H/Si(110) (H-capped everywhere but the reacting site), band of the Si-H stretch of SiH bonded to two Cl and Si (one mode per cell) at the reacting site after the step SiH2Cl2(g) → SiHCl2* + H* (at two bonded surface atoms (bare Si and bare Si)), 1.3 nm² surface cell by r2SCAN+rVV10 (remark: not checked against measurements; this method's intensities are noisy on Si and Ge, and weak ones by twofold or more; the product may have lower forms) → I$_{IR}$ per cell (E ⊥ surface) 0.0 km/mol
(101)-oriented alpha-cristobalite SiO$_2$ with 4.9 Q3 Si-OH surface sites per nm², band of the symmetric Si-Cl stretch of Cl bonded to Si (mixed with the skeletal bend at Si bonded to C, two Cl and O; one mode per cell) at the reacting site after the step O-H* + Si(nPr)Cl3 → O-Si(nPr)Cl2* + HCl, 1.6 nm² surface cell by r2SCAN+rVV10 (remark: not checked against measurements; the product may have lower forms) → I$_{IR}$ per cell (E ⊥ surface) 6.7 km/mol